DFT results

compound & symmetry & case & functional & remark & result \\
\hline
monoclinic gallium oxide & - & potassium-on-gallium substitution, lowest formation energy configuration for each q & HSE06 hybrid DFT & not checked against measurements & change in formation energy at a hydrostatic volume change of -1.5% (charge -2, Fermi level at the valence band top) 308 meV; change in formation energy at a hydrostatic volume change of +1.5% (charge -2, Fermi level at the valence band top) -310 meV; change in formation energy at -2% biaxial strain in the (001) plane (charge -2, Fermi level at the valence band top) 612 meV; change in formation energy at +2% biaxial strain in the (001) plane (charge -2, Fermi level at the valence band top) -884 meV; change in formation energy at -1% strain under uniaxial stress along [100] (charge -2, Fermi level at the valence band top) 60 meV; change in formation energy at +1% strain under uniaxial stress along [100] (charge -2, Fermi level at the valence band top) -70 meV \\
α-titanium & - & cobalt on a lattice site & GGA-PBEsol & this method missed its lab check & change in formation energy at a hydrostatic volume change of -1.5% -93 meV; change in formation energy at a hydrostatic volume change of +1.5% 88 meV; change in formation energy at -2% biaxial strain in the (001) plane -132 meV; change in formation energy at -1% strain under uniaxial stress along [100] -21 meV; change in formation energy at +1% strain under uniaxial stress along [100] 7 meV \\
m-zirconia & - & nitrogen interstitial, lowest formation energy configuration for each q & HSE06 hybrid DFT & the supercell may bias an open shell's anisotropy; not checked against measurements & change in formation energy at a hydrostatic volume change of -1.5% (charge +2, Fermi level at the valence band top) 85 meV; change in formation energy at a hydrostatic volume change of +1.5% (charge +2, Fermi level at the valence band top) -115 meV; change in formation energy at -2% biaxial strain in the (001) plane (charge +2, Fermi level at the valence band top) 142 meV; change in formation energy at +2% biaxial strain in the (001) plane (charge +2, Fermi level at the valence band top) -204 meV; change in formation energy at -1% strain under uniaxial stress along [100] (charge +2, Fermi level at the valence band top) -12 meV; change in formation energy at +1% strain under uniaxial stress along [100] (charge +2, Fermi level at the valence band top) 6 meV \\
magnesium oxide (MgO) & Fm-3m, No. 225 & technetium-on-magnesium substitution, lowest formation energy configuration for each q & HSE06 hybrid DFT & the supercell may bias an open shell's anisotropy; not checked against measurements & change in formation energy at a hydrostatic volume change of -1.5% (charge +1, Fermi level at the valence band top) 47 meV; change in formation energy at a hydrostatic volume change of +1.5% (charge +1, Fermi level at the valence band top) -42 meV; change in formation energy at -2% biaxial strain in the (001) plane in the most favourable orientation (charge +1, Fermi level at the valence band top) 136 meV; change in formation energy at +2% biaxial strain in the (001) plane in the most favourable orientation (charge +1, Fermi level at the valence band top) -69 meV; change in formation energy at -1% strain under uniaxial stress along [110] in the most favourable orientation (charge +1, Fermi level at the valence band top) 48 meV; change in formation energy at +1% strain under uniaxial stress along [110] in the most favourable orientation (charge +1, Fermi level at the valence band top) 17 meV \\